First-principles data

r2SCAN+rVV10 predicts that TaTe2 in R-3m has a maximum magnetic moment on an individual atom of 0.43 Bohr magnetons, a μ_0M of 0.10 T, an absolute DOS spin polarization at E_F of 15 % and an energy change from FM to the most stable non-FM ordering of 1 meV per magnetic atom. DFT (r2SCAN) gives Ga1 K1 O2 in Cmce a magnetic moment per atom of 0.00 μB/atom. hybrid DFT (HSE06) predicts that Ba1 Mg1 N2 Zn1 in P3̄m1 has a calculated E_g (direct) of 2.06 eV. G0W0 from r2SCAN, before the exciton predicts that Li2 Mg1 O4 Zr1 in I4̄m2 has a calculated E_g (G0W0, no excitonic correction) of 5.64 eV.